Calculated properties

RPBE//rev-vdW-DF2 gives the reaction SiH2Br2* → SiHBr2* + H* on Si/Ti-terminated C54-TiSi2(131) (axes a < b < c) (remark: the barrier may be too low, as DFT didn't follow the whole path; it probably has a faster way to split) a transition-state energy referenced to the vapor-phase reactant of -0.40 eV.
CCSD(T)//PBE0-D3(BJ) predicts that the gas-phase reaction AlCl2(OtBu) → AlCl2(OH) + Me2C=CH2 (remark: not checked against measurements) has a ΔH^‡(298 K), single step of 242.2 kJ/mol.
optB88-vdW//r2SCAN+rVV10 gives Mo(CO)6 adsorbed on a full inhibitor layer of acetylacetone (enol) (bound by Hacac → C5H7O2* + ½ H2; 2.7 per nm²), less one molecule per cell, on W(110) (clean surface) (1.48 nm² surface unit cell) (remark: not checked against measurements; the adsorbed molecule has taken so much charge that it has all but reacted) a non-dissociative adsorption energy (negative if bound) of -4.48 eV.
r2SCAN-D4//PBE0-D3(BJ) gives the gas-phase reaction TiF4 + H2O → TiF3(OH) + HF (remark: not checked against measurements; the saddle lies below the separated products; the barrier from the reactants' complex may be much higher) an enthalpy of activation at 298 K (one step, relative to separated reactants) of 23.3 kJ/mol.
scalar-relativistic CCSD(T) predicts that a two-atom system of uncharged Pd and La in free space (lowest-lying state found, classical elastic scattering, repulsive part of the interaction, vs. relative kinetic energy) (remark: not checked against measurements) has a diffusion cross section at 100 eV of 5.12 Å², a diffusion cross section at 300 eV of 3.46 Å² and a diffusion cross section at 1000 eV of 2.02 Å².
HSE06-D3(BJ)//r2SCAN+rVV10 with a CCSD(T) cluster correction predicts that the etch step H(g) → H (on its neighbour Si), with none of the surface's bonds parted (the first reaction of H• near the Si-Si back bond of (*Si)3SiCl) on Si(111) capped by a monolayer of Cl, one on each topmost Si (surface unit cell of 1.15 nm²) (remark: this method missed its lab check on barriers; another bond may react more easily; semilocal DFT tends to lower or remove radicals' barriers; the saddle may be that of another motion) has an activation energy E_a, referenced to the adsorbed state of 0.26 eV, a transition-state energy vs. reactants at infinite separation of 0.25 eV, a reverse barrier of 0.37 eV and an overall barrier (largest rise from any state to a later one) of 0.26 eV.
r2SCAN+rVV10 gives bis(ethylcyclopentadienyl)ruthenium adsorbed on a full inhibitor layer of ethanol (bound by EtOH → C2H5O* + ½ H2; 6.7 per nm²) on bare (100) face of TiN (1.78 nm² surface unit cell) (remark: not checked against measurements) a non-dissociative adsorption energy (negative if bound) of -0.62 eV.
a mean-field microkinetic model on optB88-vdW//rev-vdW-DF2 (worse than guessing on published processes) predicts that thermal ALD of Ir on Ir(211) from Ir(acac)(CO)2, then O3 (doses: 10 Pa for 2 s then 100 Pa for 10 s, with 5 s purges, acac: acetylacetonate) (remark: this model missed its lab check; every site acts as a step edge in the model; the precursor already loosens a ligand as it lands; the model has no sink for the precursor's carbon, so any that stays limits growth; no growth of Ir, with solid IrO2 favoured; that may be false, as this functional puts deposition too far uphill) has a net Ir deposition per ALD cycle at 100 °C of 0.00 atoms/nm² and a net Ir deposition per ALD cycle at 200 °C of 0.00 atoms/nm².